Nb4CAs3 (space group P63/mmc), (10-17) surface / r²SCAN / surface energy per unit area: 1.97 J m⁻²
Pd6PbSn (space group P4/mmm), (113) surface plane / r²SCAN / surface energy per unit area: 1.29 J m⁻²
fluorite-type CuAl2, (210) surface plane / GGA-PBEsol / surface energy per unit area: 1.59 J m⁻²
RuOsIr4Zn2Ga4Ge4 (space group Pnn2), (010) surface / r²SCAN / surface energy per unit area: 1.83 J m⁻²
Rb4Hf4Ge3O16 (space group Pba2), (001) surface plane / r²SCAN (remark: may be polar) / surface energy per unit area: 0.77 J m⁻²
SrAc2O4 (space group I-42d), (211) surface / r²SCAN / surface energy per unit area: 0.98 J m⁻²
NaGeTe2 (space group P2/c), (100) surface plane / r2SCAN+rVV10 (remark: may be polar) / surface energy per unit area: 0.47 J m⁻²
SiC (space group Pm-3n), (211) surface plane / r²SCAN / surface energy per unit area: 1.63 J m⁻²; vs observed: SiC (phase not stated): mean surface energy = 2.8 J/m² (ceramic)
La2MgSiO6 (space group R-3), (11-20) surface plane / GGA-PBEsol (remark: may be polar) / surface energy per unit area: 2.44 J m⁻²
Zr6WRe2 (space group Cmcm), (131) surface plane / r²SCAN / surface energy per unit area: 2.03 J m⁻²
Sc4Ga4Ti8TaNb3Sb4O48 (space group Cm), (110) surface plane / r²SCAN / surface energy per unit area: 1.12 J m⁻²
HgTaS2 (space group R-3m), (0001) surface plane / r2SCAN+rVV10 / surface energy per unit area: 0.25 J m⁻²